Within GW (G0W0 from PBE), CuAu-ordered Ga₂PAs (P-4m2) ((001)-plane biaxial strain: +2%) is found to have a calculated minimum direct band gap of 1.327 eV. In the lab, GaP0.5As0.5 (alloy, F-43m) shows a smallest direct gap of 2.04 eV (polycrystal, 1e+17 carriers per cm³, 300 K, electroreflectance).

Within r2SCAN+rVV10, AgPbOBr (P4/nmm) (at 2 GPa) is found to have an a-axis lattice constant of 3.896 Å, a c-axis length of 12.74 Å, a density of 7.060 g/cc, a mean NN distance of 2.529 Å, a minimum distance from O to its nearest neighbors of 2.295 Å and a d_max from O to its first coordination shell of 2.295 Å.

Within SevenNet-l3i5 (machine-learned potential), Ni₂PdCuSn₄ (P-3m1) is found to have an atomic volume of 19 Å3/atom.

Within DFT-HSE06, CuPAsN (I2₁2₁2₁) is found to have a mean density of states in a window of roughly ±0.2 eV centred on EF of 0.020 states/eV per atom.

Hg₃BeSTe₃ (R3m) was studied in MACE-MPA-0 (machine-learned potential), where its atomic volume equals 31 Å3/atom.

Within HISS+SOC, C4H4N6O5 (P21/c) is found to have a calculated minimum direct band gap of 3.030 eV.

Within PET-MAD-S 1.6 (machine-learned potential), Sc₃InAlN₅ (R3m) (under an applied pressure of 2 GPa) is found to have an atomic volume of 11 Å3/atom.

Within rVV10, C6H10O3 (P32) (at 6 GPa) (remark: without LO-TO splitting) is found to have a highest phonon wavenumber at q = 0 (without LO–TO splitting) of 3250 1/cm.

BaAgCl₆ (R-3m) was studied in DFT-HSE06, where its calculated Eg equals 0.0 eV.

NiAs-type MgTe (+4.5% (0001) biaxial strain, out-of-plane dimension fixed) was studied in LDA (VWN), where its conduction-band effective mass equals 0.27 m_0.

GdMnRuGe₂ (I-4m2) ((001)-plane biaxial strain: +2%) was studied in DFT-r2SCAN, where its magnetic moment equals 0.9 μB/atom.

anti-CdI2-type Ta₂C (strained +1.12% in shear between [1-100] and [0001]) was studied in MS2 (remark: doubtful: the k-mesh, or the interpolation on it, may be too coarse), where its mean density of states in a window of roughly ±0.2 eV centred on EF equals 0.241 states/eV per atom.

HfZr₆In (Amm2) was studied in DFT-r2SCAN, where its mean density of states in a window of roughly ±0.4 eV centred on EF equals 1.156 states/eV per atom and its ΔE vs. P4/mmm order equals 7.965 meV/atom.

Na₄HgP₂ (R-3m) (-0.75% strain applied along the [0001] axis) was studied in DFT-PBEsol (remark: doubtful), where its static εr equals 10.

Al₈P₅As₃ (Pm) was studied in DFT-PBEsol, where its atomic volume equals 21 Å3/atom.

Within DFT (LDA), Fe4TiSi3 (P4/mmm) (remark: doubtful: it includes the strain energy of another functional's geometry) is found to have a ΔEf of -0.8 eV/atom.